When iridium impurity atoms dissolved in WC in P-6m2, no. 187 (chemical potentials bounded by the elemental phases or spontaneous vacancy formation, competing compounds not considered) is calculated with PBEsol on r²SCAN geometries (remark: the same calculation in r2SCAN missed its lab check; this route is in doubt), the W-rich equilibrium activation enthalpy of diffusion via V_C, with its most stable site as the zero of energy is 10.44 eV and the equilibrium activation energy Q for diffusion via C vacancies in the C-rich limit, measured from its lowest-energy site is 11.91 eV.
We ran optB86b-vdW on r²SCAN geometries on gallium impurity atoms dissolved in TaC in Fm-3m, no. 225 (chemical potentials bounded by the elemental phases or spontaneous vacancy formation, competing compounds not considered) (remark: the same calculation in r2SCAN missed its lab check) and found that its Ta-rich equilibrium activation enthalpy of diffusion via V_C, with its most stable site as the zero of energy is 4.05 eV and its equilibrium activation energy Q for diffusion via C vacancies in the C-rich limit, measured from its lowest-energy site is 5.84 eV.